{"formula": "EuSi4O9", "sg": "P-6c2, no. 188", "xc": "PBE+U", "magnetic moment [μB/atom]": 0.50}
{"formula": "CoBi2MnO6", "sg": "C2/c, no. 15", "xc": "PBE+U", "magnetic moment [μB/atom]": 0.60}
{"formula": "FeCoMn2", "sg": "F-43m, no. 216", "case": "-1% (111) biaxial strain", "xc": "DFT (PBE)", "magnetic moment [μB/atom]": 1.70}
{"formula": "Na5CoSO2", "sg": "P4/mmm, no. 123", "case": "(001) plane strained biaxially by -1.5%, remaining dimensions unchanged", "xc": "revTPSS", "magnetic moment [μB/atom]": 0.22}
{"formula": "ZrVS4", "sg": "P-6m2, no. 187", "case": "-1% (0001) biaxial strain", "xc": "r2SCAN meta-GGA", "magnetic moment [μB/atom]": 0.16}
{"formula": "V3Pt", "sg": "Pm-3n, no. 223", "case": "constrained to the Ti3Pt lattice", "xc": "DFT (PBE)", "magnetic moment [μB/atom]": 0.00}
{"formula": "Fe2PdNi", "sg": "P4/mmm, no. 123", "case": "(001) plane strained biaxially by +3%, remaining dimensions unchanged", "xc": "vdW-DF-C09", "magnetic moment [μB/atom]": 1.66}
{"formula": "Cs2RbFe2F9", "sg": "P6_3/mmc, no. 194", "xc": "PBE+U", "magnetic moment [μB/atom]": 0.71}
{"formula": "CdCoF4", "sg": "Cmmm, no. 65", "case": "ferromagnetic (110) sheets with alternating magnetization", "xc": "rSCAN", "magnetic moment [μB/atom]": 0.00}
{"formula": "CuCrO2", "sg": "C2/m", "case": "+0.8% uniaxial strain along [001]", "xc": "DFT (PBEsol)", "magnetic moment [μB/atom]": 0.00}
{"formula": "NiBr2", "case": "two-dimensional structure", "xc": "PW91+U", "magnetic moment [μB/atom]": 0.67}
{"formula": "CoPt", "sg": "Pm-3m", "case": "on the lattice of CoTi", "xc": "PW91", "magnetic moment [μB/atom]": 1.12, "observed": "unstrained CoPt (tetragonal, P4/mmm): saturation moment per atom = 1.18 μB"}